Crystal; System; Method; Remark; Result
reaction intermediate for Si–O bond cleavage by F⁻ in Si(OSiH₃)₂(OCH₃)-OSiH₃ (SiO₂ cluster model) in aqueous solution; "3 further explicit waters, etchant at 1 mol/L, associative path; at this point: adduct"; B3LYP-D4/C-PCM; -; "length of the Si–O bond to the leaving group 1.679 Å; interatomic distance between Si and F in the new bond 1.780 Å; angle between the newly formed bond and the leaving-group bond 88 degrees"
densified amorphous SiO2; reaction Si-O + H2O → Si-OH + H-O of one molecule with one Si-O bond, at one 1.62 Å bond picked for a low transition state, with the attacked Si bonded to 4 O, and the leaving O to 2 Si at an angle of 138° to the bond; transition-state theory on r2SCAN+rVV10; "not checked against measurements; the glass is a bond-switching model; no tunnelling or back reaction"; "log10(A/s⁻¹) at 25 °C (ZPE term included in A) 15.0; common logarithm of the rate constant in s⁻¹ at T = 400 °C, given a molecule neighboring the bond 8.3; log₁₀ of the pseudo-first-order rate constant per bond in s⁻¹, in equilibrium with gas at 1 bar and 400 °C 2.8; log10(A/s⁻¹) at 400 °C (ZPE term included in A) 14.0; common logarithm of the rate constant in s⁻¹ at T = 900 °C, given a molecule neighboring the bond 10.4; log₁₀ of the pseudo-first-order rate constant per bond in s⁻¹, in equilibrium with gas at 1 bar and 900 °C 3.7"
amorphous Si₃N₄ film surface with NH₂ and NH site densities of 4.3 and 4.3 nm⁻², respectively; "reaction N-H* + Ru(tmm)(CO)3 → N-Ru(CO)3(tmm·H)* (Ru(tmm)(CO)3 = tricarbonyl(trimethylenemethane)ruthenium) at a full inhibitor layer of butanoic acid (bound by nPrCOOH + NH2* → C4H7O2* + NH3; 4.3 per nm²), surface cell area 1.16 nm²"; ωB97M-V//r2SCAN+rVV10; "not checked against measurements; its edge-sharing tetrahedra may be unusually reactive; one patch of a glass that a learned potential made; the slab has a lower form"; energy of the adsorbed products relative to the separated reactants 1.48 eV
In-Ga-Zn oxide (amorphous, 1:4:1 metal atomic ratio); "O atom (bonded to 3 Ga; 3.43 Å from the defect) at interstitial H (charge -1; as H on metal; nearest metals Zn at 1.6 Å, Ga at 1.8 Å, Ga at 2.7 Å, Ga at 3.4 Å and Ga at 3.4 Å)"; HSE06 on r2SCAN geometries; "such values missed their lab check; a learned potential made the glass; usually not the lowest form at this charge"; ¹⁷O quadrupolar coupling constant C_Q 7.05 MHz
gas-phase dissociation (SiMeCl2)2⁺ → CH3SiCl2SiCl2CH2⁺ (rearranged) + H; parent molecule: 1,1,2,2-tetrachloro-1,2-dimethyldisilane; ωB97M-V//ωB97X-D3(BJ); not checked against measurements; fragmentation energy at 0 K 0.91 eV
Mg-Ti co-doped wurtzite AlN with 16.7% Mg and 16.7% Ti on the cation sites; (0001) thin film under -1% biaxial strain, one quasirandom Al₃₂Mg₈Ti₈N₄₈ supercell; r²SCAN; not checked against measurements; "low-frequency dielectric constant for E ⊥ c, clamped cell 9.21; static dielectric tensor component ε33 at fixed strain 11.27"
zinc(II) oxide; Cu–In complex (Cu_Zn–In_Zn), charge state 0; r²SCAN; -; "QTAIM charge of a single Zn atom 3.8 Å away from the defect centre 1.27 e; q_Bader(Zn) averaged over 2 atoms 4.0 Å from the defect center 1.27 e; q_Bader(Zn) averaged over 2 atoms 4.3 Å from the defect center 1.27 e; QTAIM charge of a single O atom 4.4 Å away from the defect centre -1.27 e; QTAIM charge of a single Zn atom 4.6 Å away from the defect centre 1.27 e"
a-TiO₂ (4.1 OH/nm²); "reaction [C4H10O3P]H* + HfCl4 → [C4H10O3P]HfCl3* + HCl at a full inhibitor layer of butylphosphonic acid (bound by BuPO3H2 + OH* → PC4H10O3* + H2O; 3.4 per nm²), supercell area 1.46 nm², p_gas = 10 Pa"; transition-state theory on optB88-vdW//r2SCAN+rVV10; "not checked against measurements; an unconfirmed saddle; one patch of a glass that a learned potential made; with estimated vibrations"; "Arrhenius activation energy for reaction from the adsorbed state (250 °C) 0.87 eV; log10 k_fwd (k_fwd in s⁻¹, adsorbed reactant) at 250 °C 4.7; log10 of the reaction probability at 250 °C 0.0"
hydroxylated α-Al2O3(0001), with 15.3 bridging OH per nm²; "Cl atom (in AlCl; bonded to Al) of the adsorbed product of the step O-H* + O-AlMeCl* → (O)2AlCl* + CH4 (earlier: AlMe2Cl monomer binds at O-H and loses Me as CH4), coverage 0.73 per nm²"; PBEsol ΔSCF on r2SCAN+rVV10 geometries; "its lab check passed, but had no case like this; the product may have lower forms"; Cl 2p3/2 binding energy (referenced to the vacuum level of the adsorbate-free surface, calibrated to one measured line) 203.23 eV
dissociative electron attachment to gas-phase MoF₃Cl₃ yielding MoF₂Cl₃⁻ + F; -; PBE0-D3(BJ)//ωB97X-D3(BJ); not checked against measurements; thermochemical threshold at 0 K -0.95 eV
oxygen vacancy near the a-Al₂O₃/a-In₃GaZn₂O₈ interface; 0.4 Å into the amorphous In3GaZn2O8 from interface 1, total charge 0, reaction: the O vacancy + H2 → 2 H on its cations; HSE06; "one path at one site in one model; not checked against measurements"; "ΔE‡ (forward) 0.83 eV; reverse activation energy 1.39 eV; reaction energy ΔEr (EFS − EIS) -0.55 eV"
free-electron attachment to vapor-phase CH₂=CF with dissociation into C₂HF and H⁻; parent molecule: 1-fluorovinyl radical; r2SCAN-D4//ωB97X-D3(BJ); not checked against measurements; thermochemical threshold at 0 K 1.79 eV
reaction RuO(cymene)* → RuO* + cymene* on Ru(10-15); cymene: p-cymene; harmonic transition-state theory on r2SCAN+rVV10//rev-vdW-DF2; "the same calculation in rev-vdW-DF2 missed its lab check on barriers; a bond is so stretched that an adsorbate may be little more than its pieces; the path may not begin at the reactant's pose"; "log10 of the forward rate constant in s⁻¹ at 200 °C 10.3; log10 of the forward rate constant in s⁻¹ at 300 °C 10.8; log10 of the forward rate constant in s⁻¹ at 400 °C 11.2"
c(4×4)β reconstruction of clean GaAs(001); reaction H2O(g) → OH* + H* (dissociative adsorption) at the two atoms of one dimer (bare As and bare As), middle dimer in its block, cell area 1.28 nm²; HSE06-D3(BJ)//r2SCAN+rVV10; not checked against measurements; "E_ads of the unreacted molecule (negative = bound) -0.28 eV; reaction energy from separated reactants to product 1.35 eV"
amorphous solid Ir₆₅O₃₅; melt-and-quench method; r2SCAN on PBEsol geometries; "its elements have begun to separate, so it may depend on the cell's size; a learned potential made the glass"; electronic DOS N(εF) per atom 0.78 states/(eV atom)
non-crystalline In-Zn oxide of metal composition In:Zn = 1:2; O atom (bonded to 2 In and 2 Zn at 1.97 to 2.20 Å) (the lower in coupling of 2 such), defect-free, melt-quenched sample 1; HSE06 on r2SCAN geometries; "such values missed their lab check; a learned potential made the glass"; ¹⁷O quadrupolar coupling constant C_Q 1.41 MHz